Formula & Functional & Remark & Segregation energy of the defect from the MoSi$_{2}$ lattice interior (negative = trapped at the boundary) [eV] \\
\hline
diffusion of the pair of substitutional Al and a vacancy on Si sites along the (114)[1-10] symmetric tilt grain boundary in C11b MoSi2 & r2SCAN & not checked against measurements & -2.42 \\